tantalum nitride, (11-20) film, around 10 Å in thickness by DFT (LDA) => N(E) within ~0.2 eV of E_F 0.448 states/eV per atom
Nb3B2(100) slab (#127), thickness t = 9.2 Å by DFT-PBEsol => N(E) within ~0.2 eV of E_F 0.510 states/eV per atom
TiNbRu4Al2 (#166) by DFT-PBEsol => N(E) within ~0.2 eV of E_F 0.547 states/eV per atom, polycrystalline shear modulus in the Voigt-Reuss-Hill approximation 109.8 GPa, aggregate Young's modulus Y (VRH) 285.6 GPa, elastic tensor component C11 384.3 GPa, elastic tensor component C12 165.4 GPa, elastic tensor component C13 164.2 GPa
Ti2Cu(001) slab (#139), thickness t = 10.6 Å by DFT (r2SCAN) => N(E) within ~0.2 eV of E_F 1.687 states/eV per atom
PtAuIn4 (#166) by DFT (r2SCAN) => N(E) within ~0.2 eV of E_F 0.350 states/eV per atom
alpha-molybdenum disilicide(001) slab (#139), thickness t = 15.6 Å by DFT (r2SCAN) => N(E) within ~0.2 eV of E_F 0.188 states/eV per atom
NiRu (R-3m) by WC => N(E) within ~0.2 eV of E_F 1.339 states/eV per atom, average electron speed at the Fermi level 3.655 10⁵ m/s
Y2CO (R-3m), (10-10) surface, 5.0 Å film by DFT-PBEsol => N(E) within ~0.2 eV of E_F 0.379 states/eV per atom
cupric oxide(101) slab (#131), thickness t = 10.1 Å by DFT (r2SCAN) => N(E) within ~0.2 eV of E_F 0.570 states/eV per atom
HfNi4As2, (001) film, slab thickness of about 8 Å, indexed in the ordered cell, Ni atoms nearest the surface replaced with Fe by DFT-PBE => N(E) within ~0.2 eV of E_F 1.012 states/eV per atom, electron spin polarization in an energy window around E_F -56.39 %, largest on-site spin moment 2.573 μB
rhombohedral nickel subsulfide(10-11) slab, thickness t = 12.0 Å by DFT-PBEsol => N(E) within ~0.2 eV of E_F 0.495 states/eV per atom
ZrTiN2 (#123) by DFT (LDA) => N(E) within ~0.2 eV of E_F 0.401 states/eV per atom, average electron speed at the Fermi level 7.555 10⁵ m/s
Nb3VN4(11-20) slab (#187), thickness t = 4.4 Å by DFT-PBEsol => N(E) within ~0.2 eV of E_F 0.738 states/eV per atom
HfTaNbC3(010) slab (#44), thickness t = 4.5 Å by DFT-PBEsol => N(E) within ~0.2 eV of E_F 0.389 states/eV per atom
B2 ruthenium monosilicide(110) slab, thickness t = 4.2 Å by DFT-PBE (remark: doubtful) => N(E) within ~0.2 eV of E_F 0.783 states/eV per atom
nickel monosilicide, (001) film, about 11 Å thick, with palladium in place of the outermost nickel by revPBE => N(E) within ~0.2 eV of E_F 0.359 states/eV per atom
ScNbSe2Te2 (#31), sheet, 2L by PBE+D3(BJ) (remark: doubtful) => N(E) within ~0.2 eV of E_F 0.352 states/eV per atom
CoPdNi, (11-20) film, about 8 Å thick, with iron in place of the outermost palladium by PW91 => N(E) within ~0.2 eV of E_F 1.141 states/eV per atom, electron spin polarization in an energy window around E_F -78.11 %, largest on-site spin moment 3.307 μB
CoCuSi2(010) slab (#31), thickness t = 10.3 Å by DFT-PBEsol => N(E) within ~0.2 eV of E_F 0.437 states/eV per atom
PtAu(101) slab (#123), thickness t = 9.1 Å by DFT-PBEsol => N(E) within ~0.2 eV of E_F 0.957 states/eV per atom
TiNbSi4(010) slab (#38), thickness t = 3.5 Å by DFT-PBE => N(E) within ~0.2 eV of E_F 0.953 states/eV per atom
TiCuAl4 (P4/nmm), (100) surface, 4.0 Å film by DFT-PBE => N(E) within ~0.2 eV of E_F 0.762 states/eV per atom
germanium(10-11) slab (#194), thickness t = 9.3 Å by SCAN => N(E) within ~0.2 eV of E_F 0.405 states/eV per atom
iron(111) slab (#225), thickness t = 9.8 Å by DFT-PBEsol (remark: doubtful) => N(E) within ~0.2 eV of E_F 1.819 states/eV per atom